1. rutile (TiO2), Ta_{Ti}, charge 0, spin 1/2, about C2v symmetry, nucleus: Ti with 6 O at 2.00 to 2.03 Å, with the most spin: PBEsol on HSE06 geometries (remark: the defect's images may have set the spin's place) spin density integrated over the atom's Voronoi cell 0.378 electrons
2. alpha-GaN, Cd_{Ga}-F_{N} pair, charge state -1: DFT-r2SCAN QTAIM charge of a single N atom 3.7 Å away from the defect centre -1.62 e, QTAIM charge of a single Ga atom 3.7 Å away from the defect centre 1.61 e, QTAIM charge of a single Ga atom 4.2 Å away from the defect centre 1.61 e
3. zinc-blende GaAs (F-43m), B on Ga's site next to a vacancy of Ga, charge 0, spin 3/2, about Cs symmetry, nucleus: As with 1 B at 2.16 Å and 3 Ga at 2.49 Å, 3.47 Å from the atom with the most spin: PBEsol on HSE06 geometries (remark: the ground state is unsure; not a gapped ground state in this method) ⁷⁵As NQCC 30.8 MHz, spin density integrated over the atom's Voronoi cell 0.039 electrons
4. sphalerite (ZnS), Ag_{Zn}-Na_{Zn} pair, lowest-energy configuration for each charge state: DD-r²SCAN (remark: not checked against measurements) lowest principal elastic dipole moment at charge -1 and E_F = E_v (positive sign: defect expands the lattice) 5.5 eV, median eigenvalue of P_ij for q = -1 and E_F = E_v (positive = lattice expansion) 10.9 eV, largest principal value of the elastic dipole tensor in charge state -1 with the Fermi level at the VBM (positive for lattice expansion) 11.0 eV
5. COOH adsorbed on PF3-precovered Mo(110) with 3.6 PF3 per nm², slab cell with a surface area of 1.12 nm²: rev-vdW-DF2 shortest O–Mo bond length between adsorbate and surface 2.17 Å, shortest C–Mo bond length between adsorbate and surface 2.12 Å, length of the longest O-C bond within the adsorbed species 1.34 Å, O-H bond length of the adsorbed species 0.98 Å
6. OH⁻(aq) with N(CH3)4⁺(aq) cleaving the Si-Si bond of SiF2-Si on an edge of a ten-atom silicon cluster capped with H modelling a (100) surface, 3 extra explicit H2O, [preassociated etchant] = 1 M, associative mechanism: LC-ωPBE-D3(BJ)/SMD//B3LYP-D4 (remark: this method missed its lab check; no saddle was found, so a constrained structure stands in for it) ΔG at 25 °C from the separated reactants to the first transition state (Si–O bond formation with hydrogen transfer) 37.3 kJ/mol
7. V_O near the a-SiO2/β-Ga2O3(-201) interface, 3.0 Å into β-Ga2O3 from interface 2, site bonded to 4 Ga: HISS (remark: one site in one model; the same calculation in HSE06 missed its lab check) U_eff (q = 0) 1.84 eV
8. reaction Al(C2H5)3* → Al(C2H5)2* + C2H5* on Al/Ni-terminated NiAl(110) precovered with 2.4 dmap per nm², 1.64 nm² cell, dmap: 1-dimethylamino-2-propoxide: harmonic transition-state theory on rev-vdW-DF2 (remark: this method missed its lab check on clean surfaces' barriers; it may split as it lands; the layer has a lower arrangement that the search missed; the saddle has no imaginary mode on a rigid slab; may be too fast, as any rise to the separated fragments isn't counted) log10 k_fwd (s⁻¹) at 200 °C 1.5, log10 k_fwd (s⁻¹) at 300 °C 2.8, log10 k_fwd (s⁻¹) at 400 °C 3.7
9. tetragonal (P42/nmc) ZrO2 with Ba on 3.12% of the cation sites and Mo on 3.12% of the cation sites, stress-free, one quasi-random Zr30BaMoO64 cell: HSE06 on r²SCAN+rVV10 geometries (remark: not checked against measurements) calculated energy band gap (counting any defect levels) 3.6 eV
10. low-density amorphous structure of InGaZnO4 at 5.24 grams per cubic centimetre, Ga atom (with a share of the trapped electrons; neighbours O at 1.85, 1.93 and 1.98 Å; nearest metal Ga at 2.55 Å; 1.46 Å from the defect) at an O vacancy (charge 0; the missing O was bonded to 2 Ga and 1 Zn; nearest metals Ga at 1.3 Å, Ga at 1.5 Å, Zn at 3.1 Å, Ga at 3.9 Å and In at 3.9 Å): r²SCAN ΔSCF (remark: not checked against measurements; a learned potential made the glass) E_B(Ga 2p) − ⟨E_B(Ga 2p, defect-free film)⟩ -0.52 eV
11. the aqueous cleavage of the Si-O bond of Si-OH at a corner of the cage Si4O6, whose other corners bear H (a cluster model of SiO2) by water (helped by H3PO4), 3 further explicit waters, etchant at 1 mol/L, associative path: PBE0-D3(BJ)/SMD//B3LYP-D4 (remark: this method missed its lab check; in ωB97M-V/SMD it lies below a neighboring minimum, so is no barrier from that side; a structure keeps a stray imaginary mode) ΔG(TS2, 2 H transfers) vs. separated reactants at 25 °C 49.1 kJ/mol
12. 4H-SiC, Be_{Si}-N_{C} pair, 4H polytype, charge 0, spin 1/2, on the hexagonal site of C and the hexagonal site of Si, about Cs symmetry, nucleus: Si with 4 C at 1.86 to 1.89 Å, 1.86 Å from the atom with the most spin: r²SCAN on HSE06 geometries spin density integrated over the atom's Voronoi cell -0.001 electrons
13. La on the Hf sublattice at the 180° domain boundary on (010) in polar orthorhombic HfO2 (Pca2_1, No. 29), tetragonal pattern kept, polar layers in register, +1% biaxial strain transverse to the polar axis, charge -1, defect at (0, 0, 0) (non-polar parent cell), 1 defect per 53 Å² of wall, path with O staying inside its cation tetrahedron: r²SCAN+rVV10 (remark: not checked against measurements; uncorrected for its images' field, which can attract the wall) ΔE‡ of the domain-wall step through the defect, easier direction 0.226 eV, E_a for the wall step through the defect, harder direction 0.452 eV, highest overall energy barrier for domain-wall motion past the defect in the easier direction 0.561 eV, overall barrier to wall passage through the defect, higher-barrier direction 0.585 eV
14. Si30B8O72 model of borosilicate glass with four B for every 15 Si, reaction B-O + HCl → B-Cl + H-O of one molecule with one B-O bond, at one 1.36 Å bond chosen for a low-energy saddle point, where the B under attack has 3 O neighbours and the leaving O has 1 B and 1 Si, its other bond lying at 138° to this one: transition-state theory on r²SCAN+rVV10 (remark: not checked against measurements; the glass is a bond-switching model; may be several orders of magnitude too high; the attacked bond doesn't fully break; no tunnelling or back reaction) log10 of the rate constant in s⁻¹ from the pre-reaction complex at 25 °C -3.6, base-10 logarithm of the per-bond reaction rate in s⁻¹ under equilibrium with the gas phase (p = 1 bar, T = 25 °C) -3.8
15. am-HfO2 with a surface OH concentration of 6.7 per nm², N atom (bonded to 2 C and Al) of intact adsorbed Al(NMe2)3, surface coverage 0.84 nm⁻²: PBEsol ΔSCF on r²SCAN+rVV10 geometries (remark: not checked against measurements; one small patch, and a learned potential made the glass; at best metastable, as a reacted form is lower) ΔE_B(N 1s) relative to N bonded to 2 C and Al in Al(NMe2)3(g) -1.04 eV
16. surface reaction SiF_ads + H_ads → HF_ads + Si_ads on Rh(100): optB88-vdW//rev-vdW-DF2 (remark: not checked against measurements) reaction energy E_rxn, non-interacting separate adsorbates 1.89 eV
17. wurtzite-structure AlN containing 2.08 at.% lithium and 4.17 at.% hafnium relative to total cations, 0 GPa, one Al45Hf2LiN48 quasirandom supercell, spatially uniform +P to −P switching through P6_3/mmc: DFT-r2SCAN (remark: the same calculation in r2SCAN+rVV10 missed its lab check; real films switch at far lower fields) forward intrinsic coercive field (maximum-slope estimate from the switching path) 26.4 MV/cm, backward intrinsic coercive field (maximum-slope estimate from the switching path) 26.3 MV/cm
18. the aqueous equilibrium [Sn(SO4)(H2O)3] ⇌ [Sn(SO4)(OH)(H2O)2]⁻ + H⁺, ligand, in any protonation state: sulfate: PBE0-D3(BJ)/SMD//B3LYP-D4 with 12 explicit outer waters (remark: the same calculation in ωB97M-V/SMD missed its lab check; the method's mean absolute error on like measurements is 2.2 log units) pKa value at 25 °C 2.0
19. O split-off from surface-bound IrO(chd) on Ir(111), leaving Ir(chd)* and O*, chd: 1,3-cyclohexadiene: harmonic transition-state theory on RPBE//rev-vdW-DF2 (remark: an adsorbate's ring lies on the surface, and has nearly left its metal) log10 k_fwd (s⁻¹) at 200 °C 13.0, log10 k_fwd (s⁻¹) at 300 °C 13.1, log10 k_fwd (s⁻¹) at 400 °C 13.1
20. AlRh (Pm-3m), Ar bound to the Al vacancy, Ar adjacent to 8 Rh and 6 Al, E_f(vacancy) included, reference states: Ar gas for the solute, pure Al for the removed atom: DFT-r2SCAN (remark: not checked against measurements) solution energy without ZPE correction 8.37 eV, solution energy E_sol including zero-point energy 8.42 eV
21. gaseous MoCp2F, name: bis(cyclopentadienyl)fluoromolybdenum: G0W0@ωB97X-D3(BJ)//ωB97X-D3(BJ) (remark: not checked against measurements) binding energy of occupied level 7, counted from the highest, with levels of like energy grouped 9.7 eV, binding energy of occupied level 8, counted from the highest, with levels of like energy grouped 10.0 eV, binding energy of occupied level 9, counted from the highest, with levels of like energy grouped 11.9 eV, binding energy of occupied level 10, counted from the highest, with levels of like energy grouped 12.3 eV, binding energy of occupied level 11, counted from the highest, with levels of like energy grouped 12.5 eV, binding energy of occupied level 12, counted from the highest, with levels of like energy grouped 12.8 eV
22. amorphous Al2O3 with 7.2 OH per nm², O atom (bonded to H and P; accepting an H bond from O, donating an H bond to O) of intact adsorbed BuPO3H2, coverage 0.45 per nm²: PBEsol ΔSCF on r²SCAN+rVV10 geometries (remark: not checked against measurements; one small patch, and a learned potential made the glass; the surface is metastable, as it has a lower form) core-level O 1s binding-energy shift (relative to O bonded to H and P in gaseous BuPO3H2) -1.09 eV
23. rutile GeO2 (P42/mnm), Os on Ge's site, charge 0, spin 1, about D2h symmetry, nucleus: Ge with 6 O at 1.86 to 1.93 Å, 2.93 Å from the atom with the most spin, mean of 2 alike: r²SCAN on HSE06 geometries (remark: the isotropic part lacks core polarization) isotropic ⁷³Ge hyperfine constant 5.43 MHz, anisotropic ⁷³Ge hyperfine coupling constant b (A∥ = a + 2b) 0.09 MHz
24. a single Na adatom on Ni(111): RPBE (remark: the same calculation in r2SCAN+rVV10 missed its lab check on barriers; a barrier under about 0.01 eV isn't resolved) adatom migration barrier for hopping in the most favorable direction 0.004 eV
25. rock salt Al0.75Sc0.25N with P on 2.08% of the anion sites, 0 GPa, Al36Sc12PN47 quasirandom supercell, single configuration: r²SCAN+rVV10 (remark: this method missed its lab check) E − E_wz 210.9 meV per formula unit
26. amorphous Ga-Zn oxide (Ga:Zn = 2:1), O atom (bonded to 3 Ga; 2.47 Å from the defect) at an O vacancy holding one H (charge +1; as H on metal; the missing O was bonded to 3 Ga; nearest metals Ga at 1.6 Å, Ga at 2.2 Å, Ga at 2.7 Å, Zn at 3.2 Å and Ga at 3.5 Å): DFT-r2SCAN (remark: such values missed their lab check; a learned potential made the glass) ¹⁷O C_Q 5.24 MHz, EFG asymmetry parameter η 0.46
27. the aqueous cleavage of the Si-O bond of SiF3-OSi(OH)3 (a cluster model of SiO2) by H3PO4, 1 further explicit water, etchant at 1 mol/L, associative path: ωB97M-V/C-PCM//B3LYP-D4 (remark: this method missed its lab check; the change with temperature is unreliable) base-10 logarithm of the per-bond Eyring rate in s⁻¹ at 80 °C and an etchant concentration of 1 mol L⁻¹ 4.2, base-10 logarithm of the per-bond Eyring rate in s⁻¹ at 160 °C and an etchant concentration of 1 mol L⁻¹ 3.9
28. amorphous In-Ga mixed oxide with a molar In-to-Ga ratio of 1:5, Ga atom (bonded to 4 O; 3.05 Å from the defect) at interstitial H (charge -1; as a hydroxyl; nearest metals Ga at 2.4 Å, Ga at 2.5 Å, In at 2.6 Å, Ga at 3.0 Å and Ga at 3.1 Å): DFT-r2SCAN (remark: not checked against measurements; a learned potential made the glass; metals trap two of the electrons, and in HSE06 such forms are almost never as stable as charge +1; without the cell's charged background, about 0.2 eV higher per unit of positive charge; with the core hole its sign may differ) initial-state contribution to the Ga 1s binding energy shift from the average over Ga atoms in the defect-free film 0.14 eV, ΔE_B(Ga 1s, initial state) with respect to the same site in the defect-free cell 0.09 eV
29. the reactant complex of the gas-phase ligand exchange Rh(EtCp)(CO)2 + AlH3 → RhH(CO)2 + AlH2(EtCp), singlet: ωB97X-D3(BJ) r(Rh–C) of the scissile bond 2.20 Å, Rh–C Mayer BO (bond cleaved in the reaction) 1.84, r(Al–H) of the scissile bond 1.61 Å, Al–H Mayer BO (bond cleaved in the reaction) 0.92, rhodium–hydrogen distance for the bond that the reaction forms 3.33 Å, Mayer bond order for the rhodium–hydrogen bond established in the course of the reaction 0.02
30. an extra Rh atom in amorphous GeS2, charge 0, mean over cells: r²SCAN+rVV10 on r²SCAN geometries (remark: not checked against measurements; a learned potential made the glass; the guest binds to a flaw of the glass in some cells; a lower path may be missing; the glass settles at the lowest site, which raises the barrier) barrier to diffuse 10 Å from its lowest-energy site 2.03 eV
31. initially bare Si(111), with adatoms and rest atoms (2×2), then modified (added H: 2.6 per nm²), recoil ejection of SiH from the surface, SiH group with 3 Si–Si bonds to the solid and its Si at 2.86 Å below the outermost atom, launched as a whole along the outward normal, 1.54 nm² surface cell, T = 0 K: DFT-r2SCAN mean length of its Si-Si bonds to the surface before the kick 2.37 Å, d_Si–H (intragroup, before kick) 1.49 Å, Σq_Bader of the group before the kick 0.01 e
32. clean silver (111) surface, ordered monolayer of the phosphonic acid C18H39O3P (R-PO(OH)2 → RPO3* + H2, R = octadecyl), areal density 3.97 nm⁻², 2-molecule supercell: rev-vdW-DF2 (remark: this kind of calculation missed its lab check; such tilts were far too large) average chain tilt angle with respect to the surface normal 45 deg